Computed values

Crystal & System & Method & Remark & Result \\
\hline
dissociation of adsorbed NH into adsorbed H and N on the Al-terminated γ-TiAl(110) surface & - & RPBE//rev-vdW-DF2 & - & barrier height from the adsorbed reactant to the transition state 0.98 eV \\
pseudomorphic Ru/Ag(110) & - & RPBE & the same calculation in r2SCAN+rVV10 missed its lab check on wetting & differential formation energy per atom of monolayer 1, unstrained bulk metal reference (wetting if negative) 2.54 eV; first-monolayer wetting energy per unit area relative to the bulk metal (negative = wetting) 3.24 J m-2; E_b(1 ML) = (E_slab + N E_atom − E_ML/slab)/N 3.44 eV; energy per film atom to move the first monolayer from on top of the substrate to just below its top layer -0.56 eV \\
ZrCp(NMe2)3 adsorbed on Si(100)-(2×1), with one H on each dimer atom & coverage 0.85 per nm², intact & RPBE-D3//r2SCAN+rVV10 & not checked against measurements & E_ad (negative values indicate attraction to the surface) -0.62 eV \\
amorphous In-Ga oxide (In:Ga = 3:1) & O atom (bonded to 3 In and 1 Ga; 3.06 Å from the defect) at an O vacancy holding one H (charge -1; as H on metal; the missing O was bonded to 1 In and 2 Ga; nearest metals Ga at 1.7 Å, Ga at 1.9 Å, In at 2.0 Å, In at 3.2 Å and Ga at 3.2 Å) & LAK on r2SCAN geometries & such values missed their lab check; a learned potential made the glass; it may ionize in a larger cell; metals trap two of the electrons, and in HSE06 such forms are almost never as stable as charge +1 & ¹⁷O C_Q 2.82 MHz \\